We ran DFT (PBEsol) on CoSnTi (Pnma) and found that its N(E) within ~0.4 eV of EF is 0.569 states/eV per atom, its G_Hill is 60.12 GPa, its polycrystalline Young's modulus (Hill) is 156.7 GPa, its isotropic Poisson ratio (VRH) is 0.303, its polycrystalline P-wave velocity is 5.303 km/s and its aggregate shear-wave velocity VS is 2.818 km/s. We ran DFT (PBEsol) on the neutral Co_Ge defect (9-fold site) in CoGe2La2 (C2/m) (30-atom cell) and found that its N(E) within ~0.4 eV of EF is 0.893 states/eV per atom, its spin polarization ratio near the Fermi energy is -0.57 %, its net spin magnetisation per cell is 0.140 μ_B and its highest spin moment of any atom is 0.134 μ_B. When the Hf_U defect in B3ReU (P63/mmc) (1 in 6) is calculated with DFT (PBEsol), the N(E) within ~0.4 eV of EF is 0.556 states/eV per atom. When Si4TaZr5 (P4/m) is calculated with DFT (PBEsol), the N(E) within ~0.4 eV of EF is 0.609 states/eV per atom. We ran DFT (r2SCAN) on a neutral As vacancy in Zr2Cu2Si2AsP (P4mm) (32-atom cell) and found that its N(E) within ~0.4 eV of EF is 0.222 states/eV per atom. We ran LDA (VWN) on the Au_Pt defect in sudovikovite (platinum diselenide) (1 in 9) and found that its N(E) within ~0.4 eV of EF is 0.333 states/eV per atom. We ran M11-L on the Cd_Cu defect in θ-Al2Cu (12.5% Cd) and found that its N(E) within ~0.4 eV of EF is 0.316 states/eV per atom. When Cu2Pt6Zn (Fmmm) is calculated with DFT (LDA), the N(E) within ~0.4 eV of EF is 0.898 states/eV per atom. We ran DFT (r2SCAN) on the Al_Mg defect in MgRh6W (P4/mmm) (1 in 4) and found that its N(E) within ~0.4 eV of EF is 0.760 states/eV per atom. When AlMgPt6 (P4/mmm) is calculated with AM05, the N(E) within ~0.4 eV of EF is 0.657 states/eV per atom. We ran r²SCAN+SOC on the Pt_Pd defect in AuPdTi6 (Pm-3) (1 in 4) and found that its N(E) within ~0.4 eV of EF is 1.123 states/eV per atom. We ran DFT (r2SCAN) on the neutral Va_Ni defect (12-fold site) in Ni12P5 (P-1) (34-atom cell) and found that its N(E) within ~0.4 eV of EF is 0.529 states/eV per atom. When As3GeIr4La2 (P-4m2) is calculated with OFR2, the N(E) within ~0.4 eV of EF is 0.551 states/eV per atom. We ran DFT (r2SCAN) on the neutral Va_Ge defect (5-fold site) in AlCa2Cu4Ge3 (P-4m2) (30-atom cell) and found that its N(E) within ~0.4 eV of EF is 0.381 states/eV per atom. When the Sb_As defect in ordered AlP0.5As0.5 (R-3m) (25% Sb) is calculated with DFT (PBEsol), the N(E) within ~0.4 eV of EF is 0.292 states/eV per atom. When a neutral Al vacancy (5-fold site) in Sr3Al11 (Immm) (42-atom cell) is calculated with DFT (PBEsol), the N(E) within ~0.4 eV of EF is 0.407 states/eV per atom. We ran r²SCAN+rVV10 on AuCuGa2La (Cmme) and found that its N(E) within ~0.4 eV of EF is 0.502 states/eV per atom. We ran vdW-DF-cx on the Se_Te defect (next to 3 Cu and 1 Sn) in Cu2SnTe3 (Cm) (1 in 15) and found that its N(E) within ~0.4 eV of EF is 0.230 states/eV per atom. When the Lu_Nb defect (next to 5 Au and 9 Nb) in Au2Nb3 (I4/mmm) (1 in 15) is calculated with vdW-DF, the N(E) within ~0.4 eV of EF is 0.704 states/eV per atom. When ScRhCu2 (P4/mmm) is calculated with hybrid DFT (HSE06), the N(E) within ~0.4 eV of EF is 0.164 states/eV per atom. We ran DFT (r2SCAN) on Cu6GaZn (P-6m2) and found that its N(E) within ~0.4 eV of EF is 0.284 states/eV per atom. When the neutral Va_Au defect in AuLa2Rh3 (R-3m) (24-atom cell) is calculated with DFT (PBEsol), the N(E) within ~0.4 eV of EF is 0.704 states/eV per atom. We ran hybrid DFT (HSE06) on Ag2Al3Ni (P-6m2) and found that its N(E) within ~0.4 eV of EF is 0.222 states/eV per atom. When Ir2Mg (P63/mmc) is calculated with DFT (PBEsol), the N(E) within ~0.4 eV of EF is 0.732 states/eV per atom. We ran rev-vdW-DF2 on a neutral Pd-on-Pt antisite in PtPd (P-6m2) (36-atom cell) and found that its N(E) within ~0.4 eV of EF is 1.752 states/eV per atom. We ran DFT (r2SCAN) on the Hg_Ag defect in AgLa4Mg3 (P4/mmm) (1 in 4) and found that its N(E) within ~0.4 eV of EF is 0.999 states/eV per atom. We ran MS2 on body-centered cubic molybdenum and found that its N(E) within ~0.4 eV of EF is 0.649 states/eV per atom. When a neutral Zr vacancy in Zr2VNi3 (R-3m) (24-atom cell) is calculated with DFT (r2SCAN), the N(E) within ~0.4 eV of EF is 1.004 states/eV per atom, the spin polarization ratio near the Fermi energy is 10.86 %, the net spin magnetisation per cell is 6.851 μ_B and the highest spin moment of any atom is 1.366 μ_B. When the neutral Va_Ag defect in AgBaMg2Si (I4mm) (25-atom cell) is calculated with hybrid DFT (HSE06), the N(E) within ~0.4 eV of EF is 0.386 states/eV per atom. We ran DFT (PBEsol) on the neutral Fe_Al defect (12-fold site) in Al8Fe4Zr (I4/mmm) (26-atom cell) and found that its N(E) within ~0.4 eV of EF is 0.591 states/eV per atom, its spin polarization ratio near the Fermi energy is -20.05 %, its net spin magnetisation per cell is 12.93 μ_B and its highest spin moment of any atom is 2.130 μ_B. When the W_Zr defect in ordered Hf0.5Zr0.5Al2 (F-43m) (1 in 4) is calculated with LAK, the N(E) within ~0.4 eV of EF is 0.382 states/eV per atom. We ran DFT (r2SCAN) on Cu3Sn (I4/mmm) and found that its N(E) within ~0.4 eV of EF is 0.270 states/eV per atom.